Q: What does PBEsol ΔSCF on r2SCAN+rVV10 geometries give for a surface Ru atom (bonded to H and 9 Ru, and to 2 C of the adsorbate; 0.2 Å above the adsorbate-free surface's top heavy atom) beside the adsorbed product of the step Et* → CH2=CH2* + H* (earlier: Et is adsorbed alone) on bare Ru(0001) (coverage 0.99 per nm²) (remark: the product may have lower forms)?
A: The Ru 3d5/2 binding energy (referenced to the Fermi level, calibrated to one measured line) is 279.95 eV and the XPS chemical shift of Ru 3d5/2 from the substrate component is -0.04 eV.